Calculated properties

HSE predicts that a Rh atom occupying a Si lattice site in zincblende GeSi in F-43m, no. 216 (ordered model, neutral, 1 unpaired electron) (remark: rough, as its electronic state depends on the k-points) has a d_Rh–Ge (3 nearest Ge) of 2.38 Å, a stretching force constant between rhodium and each of its 3 nearest germanium atoms of 8.3 eV/Å², a Rh–Ge distance (4th nearest Ge atom) of 2.38 Å and a Rh–Ge stretching force constant for the 4th nearest Ge atom of 9.0 eV/Å².